Calculated properties

PdNi$_{2}$InSb (P3m1, #156), +2% biaxial strain in the (0001) plane; BEEF-vdW; mean density of states in a window of roughly ±0.2 eV centred on E$_{F}$: 0.605 states/eV per atom; energy difference ΔE with respect to the unstrained lattice: 9.461 meV/atom; half-trace of the in-plane stress tensor (compression negative): 4.340 GPa
ScIrFeB$_{2}$ (I$\bar{4}$m2, #119); LDA; mean density of states in a window of roughly ±0.2 eV centred on E$_{F}$: 0.788 states/eV per atom; spin polarization near E$_{F}$: -43.86 %; maximum site-projected spin moment: 1.542 Bohr magnetons
Ni$_{3}$Ag$_{3}$Ga$_{2}$ (Pmmm, #47); HSE06; mean density of states in a window of roughly ±0.2 eV centred on E$_{F}$: 0.239 states/eV per atom; VRH shear modulus G: 51.66 GPa; Hill-averaged Young's modulus: 137.1 GPa; Poisson's ratio (Voigt–Reuss–Hill average): 0.327; polycrystalline longitudinal sound velocity: 4.598 km s⁻¹; v$_{t}$ (polycrystal): 2.331 km s⁻¹
Na4Al3Ge (Pmm2); r2SCAN; mean density of states in a window of roughly ±0.2 eV centred on E$_{F}$: 0.347 states/eV per atom
Mn$_{2}$AlGa (P4/mmm, #123), on the lattice of Mn2CuGa; r2SCAN; mean density of states in a window of roughly ±0.2 eV centred on E$_{F}$: 0.515 states/eV per atom; mean magnitude of the group velocity on the Fermi surface: 5.062 10⁵ m/s; spin polarization near E$_{F}$: -35.39 %; maximum site-projected spin moment: 2.899 Bohr magnetons
Ti$_{3}$HfC$_{4}$ (Cmmm, #65); AM05; mean density of states in a window of roughly ±0.2 eV centred on E$_{F}$: 0.154 states/eV per atom
NbVRu$_{3}$Pb$_{2}$ (R3m, #160), on the lattice of NbVRu3Ge2; AM05; mean density of states in a window of roughly ±0.2 eV centred on E$_{F}$: 0.125 states/eV per atom
LaFeIrGa$_{2}$ (I$\bar{4}$m2, #119), on the lattice of LaFeIrSi2; PBEsol; mean density of states in a window of roughly ±0.2 eV centred on E$_{F}$: 0.947 states/eV per atom; spin polarization near E$_{F}$: -52.27 %; maximum site-projected spin moment: 1.603 Bohr magnetons
IrGe (Pnma); AM05; mean density of states in a window of roughly ±0.2 eV centred on E$_{F}$: 0.546 states/eV per atom
V$_{2}$W$_{2}$C$_{3}$ (C2/m, #12); r2SCAN; mean density of states in a window of roughly ±0.2 eV centred on E$_{F}$: 0.505 states/eV per atom
PdHF$_{6}$ (C2/m, #12); LDA; mean density of states in a window of roughly ±0.2 eV centred on E$_{F}$: 0.754 states/eV per atom
Sr2Pd4As3 (I-4m2), at 6 GPa; PBEsol; mean density of states in a window of roughly ±0.2 eV centred on E$_{F}$: 0.479 states/eV per atom